{"compound": "wurtzite gallium(III) nitride", "system": "Fe–B complex (Fe_Ga–B_Ga), charge 0, spin 5/2, about C1 symmetry, nucleus: Ga with 4 N at 1.94 to 1.95 Å, 3.22 Å from the atom with the most spin", "method": "r²SCAN on HSE06 geometries", "remark": "the sign means little, as η is near 1", "quadrupole coupling eQVzz/h of ⁶⁹Ga [MHz]": -1.81}